Calculated properties

* clean (-111) face of ZrO2 in the monoclinic phase, surface Zr atom (bonded to 6 O, and to N of the adsorbate; 0.9 Å below the adsorbate-free surface's top heavy atom; one of 2 alike) beside intact adsorbed HfCp(NMe2)3, adsorption density 0.75 nm⁻²: r²SCAN+rVV10 distance from Zr to its nearest bonded O neighbour 2.08 Å, longest Zr–O bond length 2.28 Å, Zr–N(ads) bond length 2.33 Å